- ordered Zr0.75Hf0.25O2 (Amm2): HSE06@PBE calculated smallest direct gap 6.225 eV
- CaSnCl4 (P4/nmm), P = 3 GPa: HSE06@PBE calculated band gap 3.6 eV
- HfGe2SiO8 (Pm): MACE-MPA-0 (machine-learned potential) (remark: without LO-TO splitting) highest zone-center phonon frequency 831 cm⁻¹
- CoNiCu2 (P4mm), -1.2% biaxial strain in the (001) plane: PET-OMat-S (machine-learned potential) energy relative to the unstrained cell 2.002 meV/atom, mean in-plane stress, positive in tension -2.448 GPa
- MgNiZn (Imma), P = 6 GPa: PBEsol lattice constant a 4.826 Å, lattice constant b 4.981 Å, lattice constant c 6.670 Å, density 6.147 g/cm³, mean distance to the nearest neighbour 2.519 Å, shortest distance from Ni to its first shell of neighbours 2.406 Å
- SnMoTe4, ultrathin sheet: PBEsol density of states within about 0.2 eV of the Fermi level 0.574 states/eV per atom
- WMoS3Se (Cm): PBE+D3(BJ) shortest distance from W to its first shell of neighbours 2.395 Å, longest distance from W to its first shell of neighbours 2.527 Å
- rock-salt VO (Fm-3m): PBE (remark: not the ground state; doubtful; without LO-TO splitting) highest zone-center phonon frequency 285 cm⁻¹
- ZrGe2SiO8 (Cmmm), +0.8% biaxial strain in the (001) plane: revPBE energy relative to the unstrained cell 1.115 meV/atom, mean in-plane stress, positive in tension 2.123 GPa
- InGa2AlP4 (Cm): LDA (remark: doubtful) mean electron effective mass 0.11 electron masses
- Eu2Ni12As4P3 (P-6): PBE+U lattice constant a 9.317 Å, lattice constant c 3.812 Å
- anatase-type ZrO2 (I41/amd), -2% biaxial strain in the (110) plane: PBE (remark: doubtful) hole mass (harmonic mean over directions) 1.758 m_e